Simulation summary

PBEsol on HSE06 geometries predicts that Fe_Ga-Ca_Ga in gallium(III) nitride (charge 0, spin 2, about Cs symmetry, nucleus: Ga with 4 N at 1.92 to 1.96 Å, 3.25 Å from the atom with the most spin, mean of 2 alike) (remark: the isotropic part lacks core polarization) has a gallium-69 contact hyperfine constant of 16.6 MHz and an axial hyperfine coupling constant b of ⁶⁹Ga (with A∥ = a + 2b) of 2.87 MHz.